{"formula": "MoP2", "sg": "Cmc21", "xc": "r²SCAN-L", "DOS within ~0.4 eV of E_F [states/eV per atom]": 0.185}
{"formula": "V11Cr", "sg": "Cmmm", "xc": "HSEsol", "DOS within ~0.4 eV of E_F [states/eV per atom]": 1.197}
{"formula": "YRh2Zn3", "sg": "P6/mmm", "xc": "DFT (LDA)", "DOS within ~0.4 eV of E_F [states/eV per atom]": 0.652}
{"formula": "W3Si4", "sg": "I4/mmm", "case": "substitutional zinc on the silicon site (ZnSi) (10-fold site), 12.5% Zn", "xc": "DFT-r2SCAN", "DOS within ~0.4 eV of E_F [states/eV per atom]": 0.274}
{"formula": "Ca2MgZn4Al3", "sg": "C222", "xc": "DFT-HSE06", "DOS within ~0.4 eV of E_F [states/eV per atom]": 0.355}
{"formula": "Ba2Ag4Sn3Ge", "sg": "P-4m2", "xc": "HSE03", "DOS within ~0.4 eV of E_F [states/eV per atom]": 0.433}
{"formula": "La2RhNi8Al", "sg": "Cmmm", "case": "neutral nickel monovacancy (VNi) (next to 1 Al, 3 La, 7 Ni and 1 Rh), 36-atom cell", "xc": "DFT-HSE06", "DOS within ~0.4 eV of E_F [states/eV per atom]": 0.546}
{"formula": "infinite-layer LaNiO2", "xc": "DFT-PBEsol", "DOS within ~0.4 eV of E_F [states/eV per atom]": 0.237, "largest local magnetic moment (spin contribution) [μB]": 0.588}